First-principles data

Calculations on Mg2ZnO3 [P-6m2, hexagonal] (ε_biax = +1% in the (0001) plane, all other strains zero) with r²SCAN yield a computed VBM–CBM gap of 2.38 eV. Calculations on Ti8C5 [R-3m, rhombohedral] (+0.5% isotropic strain within the (0001) plane) with PBEsol yield a computed VBM–CBM gap of 0.00 eV.